DFT results

Crystal & Symmetry & System & Theory & Result & measured \\
\hline
ordered Hf₀.₅Ti₀.₅Fe₅ & C2/m, no. 12 & - & PET-OMat-S (machine-learned potential) & formation energy -0.09 eV/atom & - \\
hafnium monosulfide & I4₁md, no. 109 & -1% biaxial strain in the (001) plane & DFT (PBEsol) & average volume per atom 16.4 A^3/atom & - \\
Sc₂AlN₃ & Immm, no. 71 & at 4 GPa & DFT (PBEsol) & average volume per atom 10.1 A^3/atom & - \\
Pt₃Al & Pm3̄m, no. 221 & -0.75% uniaxial strain along [111] & mBEEF & electronic density of states near the Fermi level (within about 0.2 eV) 0.567 states/eV per atom; Fermi velocity averaged over the Fermi surface 4.077 10⁵ m/s; strain energy per atom 0.928 meV/atom; uniaxial stress (+ tensile, − compressive) -2.833 GPa & - \\
NaAgF2 & P21/m & +2% uniaxial strain along [100] & r2SCAN meta-GGA & calculated minimum direct band gap 1.808 eV & - \\
CsRbTe & P4/nmm, no. 129 & - & rSCAN & calculated minimum direct band gap 2.165 eV & - \\
As2O3 & Fdd2 & - & DFT-LDA & relative permittivity ε_r (electronic contribution, averaged over directions) 3.452; directionally averaged long-wavelength refractive index 1.858 & As2O3 (isotropic, octahedral form, Fd-3m): refractive index = 1.755 (at 589 nm, made by sublimation) \\
ordered Mg₀.₂₅Zn₀.₇₅Se & Amm2, no. 38 & - & DFT (PBEsol) & speed of sound (longitudinal, polycrystalline) 3.834 km/s; S-wave velocity of the polycrystalline material 1.442 km/s; elastic-constant Debye temperature T_D 167.8 K & - \\